- titanium (No. 194), zinc on the titanium sublattice at the γ_us configuration for (10-10) slip by 1/3[-12-10]: r²SCAN (remark: this method probably overstates the magnetism) magnetic moment of Zn (on the site nearest the fault plane) 0.01 μB, magnetic moment of Zn (far from the fault) 0.00 μB
- Ta2AlC (P63/mmc), Zn on Al's site: r²SCAN magnetic moment of Zn 0 μB, relaxation volume -0.2 Å³, shortest Zn-Ta distance 2.85 Å, shortest Zn-Al distance 3.04 Å